According to PET-OMat-S (machine-learned potential), W5Nb3 (Im-3m) has a lowest q = 0 optical phonon frequency ν_opt (minus sign if imaginary) of 134.0 cm⁻¹. At the PBEsol level, Cd2Cu2Ca3P4 (P-3m1) shows a lowest q = 0 optical phonon frequency ν_opt (minus sign if imaginary) of 59.84 cm⁻¹. At the PBEsol level, RhFeNb6 (Pm-3) shows a lowest q = 0 optical phonon frequency ν_opt (minus sign if imaginary) of 117.6 cm⁻¹. At the SevenNet-l3i5 (machine-learned potential) level, In3Zn2Y3 (P-62m) shows a lowest q = 0 optical phonon frequency ν_opt (minus sign if imaginary) of 58.70 cm⁻¹. According to PET-OMat-S (machine-learned potential), SnGe2SeTe2 (Immm) has a lowest q = 0 optical phonon frequency ν_opt (minus sign if imaginary) of -90.67 cm⁻¹. According to PBEsol, Al2AgTe4 (P-42m) has a lowest q = 0 optical phonon frequency ν_opt (minus sign if imaginary) of 47.05 cm⁻¹. At the SevenNet-0 (machine-learned potential) level, CoOs3V4 (P4/mmm) shows a lowest q = 0 optical phonon frequency ν_opt (minus sign if imaginary) of 55.26 cm⁻¹. According to SevenNet-0 (machine-learned potential), Zr2HfBa3Sb6 (C2/m) has a lowest q = 0 optical phonon frequency ν_opt (minus sign if imaginary) of 40.42 cm⁻¹. At the MEAM (force field) level, CuCo (Amm2) shows a lowest q = 0 optical phonon frequency ν_opt (minus sign if imaginary) of 110.2 cm⁻¹. According to rVV10, C6H3F3 (C2/c) (1.5 GPa) has a lowest q = 0 optical phonon frequency ν_opt (minus sign if imaginary) of 42.06 cm⁻¹. According to PET-MAD-S 1.6+D3(BJ) (machine-learned potential), C30H32N2O2 (P-1) (2 GPa) has a lowest q = 0 optical phonon frequency ν_opt (minus sign if imaginary) of 46.91 cm⁻¹. According to PET-MAD-S 1.6 (machine-learned potential), AlGa5As2Sb4 (C2) has a lowest q = 0 optical phonon frequency ν_opt (minus sign if imaginary) of 63.55 cm⁻¹. According to rigid-ion Morse (force field), SrCaZr2O6 (P4/mmm) has a lowest q = 0 optical phonon frequency ν_opt (minus sign if imaginary) of -176.4 cm⁻¹. At the PBEsol level, Ta2CaK2O7 (I4/mmm) shows a lowest q = 0 optical phonon frequency ν_opt (minus sign if imaginary) of -97.59 cm⁻¹, a direction-averaged optical dielectric constant of 4.175, a n_avg (long-wavelength limit, mean over directions) of 2.043 and a ne − no of -0.129. According to EAM (force field), Mg2AuCu3 (R-3m) (remark: doubtful: it relaxed to a cell whose proportions differ from the given one's by over 8%) has a lowest q = 0 optical phonon frequency ν_opt (minus sign if imaginary) of 38.14 cm⁻¹. According to PBEsol, TaAgCu4 (F-43m) has a lowest q = 0 optical phonon frequency ν_opt (minus sign if imaginary) of 103.3 cm⁻¹. According to MACE-MPA-0 (machine-learned potential), Ti2SiCrC4 (P3m1) has a lowest q = 0 optical phonon frequency ν_opt (minus sign if imaginary) of 92.81 cm⁻¹. At the PBEsol level, PtLuLiGe (F-43m) shows a lowest q = 0 optical phonon frequency ν_opt (minus sign if imaginary) of 131.2 cm⁻¹ and a ne − no of 0.000. According to PET-OMAD-S (machine-learned potential), AlIn2NAs2 (P-3m1) has a lowest q = 0 optical phonon frequency ν_opt (minus sign if imaginary) of 74.52 cm⁻¹. According to SevenNet-0 (machine-learned potential), Ba2AlSnP (P21/m) has a lowest q = 0 optical phonon frequency ν_opt (minus sign if imaginary) of 41.68 cm⁻¹. At the PBEsol level, ZrHf3O8 (Amm2) ((001)-plane biaxial strain: +2%) shows a lowest q = 0 optical phonon frequency ν_opt (minus sign if imaginary) of -31.17 cm⁻¹, a direction-averaged optical dielectric constant of 5.309 and a n_avg (long-wavelength limit, mean over directions) of 2.304. According to HSE06+D3, C8O4Te2 (Pnnm) has a lowest q = 0 optical phonon frequency ν_opt (minus sign if imaginary) of 27.80 cm⁻¹. At the EAM (force field) level, Au2Ag3 (R-3m) shows a lowest q = 0 optical phonon frequency ν_opt (minus sign if imaginary) of 32.25 cm⁻¹. At the rVV10 level, BNH2 (P4_32_12) shows a lowest q = 0 optical phonon frequency ν_opt (minus sign if imaginary) of 48.05 cm⁻¹.